Computed values

ScZrN2 (No. 123), (110) facet, film thickness 9.0 Å by DFT-r2SCAN => density of states within about 0.2 eV of the Fermi energy 0.182 states/eV per atom
ordered RuGe0.2Si0.8 (No. 123) by DFT-r2SCAN => density of states within about 0.2 eV of the Fermi energy 0.096 states/eV per atom
Zr4CSb2As (P-3m1), (11-20) surface, 9.0 Å film by DFT-PBEsol => density of states within about 0.2 eV of the Fermi energy 0.539 states/eV per atom
TiCu4 (No. 62), (001) facet, film thickness 12.8 Å by DFT-PBEsol => density of states within about 0.2 eV of the Fermi energy 0.587 states/eV per atom
UBN (No. 63), (100) facet, film thickness 3.5 Å by optPBE-vdW => density of states within about 0.2 eV of the Fermi energy 2.754 states/eV per atom
La3Si2C2 (No. 139), (100) facet, film thickness 9.5 Å by DFT-PBEsol => density of states within about 0.2 eV of the Fermi energy 0.790 states/eV per atom
YCoGe2 (No. 63) by DFT-r2SCAN => density of states within about 0.2 eV of the Fermi energy 0.436 states/eV per atom
Rh2NiSn (Fm-3m), (110) surface, 6.5 Å film by HSE12 => density of states within about 0.2 eV of the Fermi energy 0.190 states/eV per atom, degree of spin polarisation around E_F 51.91 %, max. atomic spin moment m_s 1.468 μB
Mn3P, thin (001)-oriented layer, roughly 9 angstroms thick by DFT-PBEsol (remark: not the ground state; doubtful) => density of states within about 0.2 eV of the Fermi energy 0.921 states/eV per atom, degree of spin polarisation around E_F -12.15 %, max. atomic spin moment m_s 2.853 μB
Mg2NbPd3 (P4/mmm), (110) surface, 8.2 Å film by SG4 => density of states within about 0.2 eV of the Fermi energy 0.602 states/eV per atom
Y5Bi4S (I4/m), (001) surface, 6.1 Å film by r2SCAN+SOC (remark: doubtful) => density of states within about 0.2 eV of the Fermi energy 0.362 states/eV per atom
Ag4CuAl3 (P2/m), (110) surface, 4.9 Å film by HSEsol => density of states within about 0.2 eV of the Fermi energy 0.273 states/eV per atom